Calculated properties

rhombohedral Ti3Mo2 (space group #166)
functional: r2SCAN-L
volume: 16.3 Å³ per atom

trigonal YSbO2S (space group #156)
functional: MACE-MPA-0+D3(BJ) (machine-learned potential)
volume: 16.8 Å³ per atom

orthorhombic IrNi5 (space group #65)
functional: r2SCAN
volume: 11.3 Å³ per atom

Heusler TiPd2In
functional: PBEsol
volume: 16.1 Å³ per atom

tetragonal TiCoAuGa (space group #119), at 4 GPa
functional: PET-OMat-S (machine-learned potential)
remark: doubtful: it relaxed to a cell whose proportions differ from the given one's by over 8%
volume: 14.2 Å³ per atom

rhombohedral CsO3Br (space group #160)
functional: HSE06
volume: 21.2 Å³ per atom

La4Pd2Zn2BC (space group I4/mmm), +1.2% uniaxial strain along [100]
functional: r2SCAN+SOC
volume: 23.4 Å³ per atom

Ba3SrGe2S8 (space group Pm)
functional: SG4
volume: 26.1 Å³ per atom